DFT results

- ordered Ca3SbAs0.5P0.5 (No. 14): r²SCAN and r²SCAN+rVV10 highest LO frequency of the IR-active modes 321 1/cm
- Ag4InF7 (P-1): r2SCAN highest LO frequency of the IR-active modes 581 1/cm
- Ba2GeS4 (No. 62): r²SCAN and r²SCAN+rVV10 highest LO frequency of the IR-active modes 441 1/cm
- MgGa4O7 (C2/c): r2SCAN highest LO frequency of the IR-active modes 824 1/cm
- AgLaBaSeS2 (No. 63): r²SCAN and r²SCAN+rVV10 highest LO frequency of the IR-active modes 263 1/cm
- Ti3O5F (No. 2): r²SCAN+U and HSE06 highest LO frequency of the IR-active modes 846 1/cm
- Gd3ONTe2 (No. 62): r²SCAN and PBEsol highest LO frequency of the IR-active modes 600 1/cm
- WLi4O5 (No. 2): r2SCAN highest LO frequency of the IR-active modes 858 1/cm
- Mn2FeC6N6 (No. 162): r²SCAN and HSE06 highest LO frequency of the IR-active modes 2108 1/cm
- ordered CdTe0.75Se0.25 (No. 160): r²SCAN and r²SCAN+rVV10 highest LO frequency of the IR-active modes 192 1/cm
- ZnNa2SiO4 (No. 7): r2SCAN highest LO frequency of the IR-active modes 988 1/cm
- tetragonal Na3SbS4: r2SCAN highest LO frequency of the IR-active modes 402 1/cm
- orthorhombic CrErO3: r²SCAN+U and HSE06 highest LO frequency of the IR-active modes 734 1/cm
- BeZn3Se4 (No. 121): r2SCAN highest LO frequency of the IR-active modes 487 1/cm
- TeO2 (No. 2): r²SCAN and r²SCAN+rVV10 highest LO frequency of the IR-active modes 756 1/cm
- alpha-RuP4 (No. 14): r2SCAN highest LO frequency of the IR-active modes 516 1/cm
- Li5NbO5 (C2/c): r2SCAN highest LO frequency of the IR-active modes 845 1/cm
- BaCaV2O7 (Pnma): r2SCAN highest LO frequency of the IR-active modes 1001 1/cm
- MnF4 (No. 14): r²SCAN+U+rVV10 and HSE06 highest LO frequency of the IR-active modes 802 1/cm
- Ge7F16 (No. 9): r²SCAN and r²SCAN+rVV10 highest LO frequency of the IR-active modes 640 1/cm
- MnLaGeO5 (No. 2): r²SCAN+U and HSE06 highest LO frequency of the IR-active modes 815 1/cm
- GaCuTeS (No. 24): r2SCAN highest LO frequency of the IR-active modes 321 1/cm
- PbAs2O6 (No. 162): r2SCAN highest LO frequency of the IR-active modes 756 1/cm
- Lu6Ge4O17 (No. 13): r2SCAN highest LO frequency of the IR-active modes 893 1/cm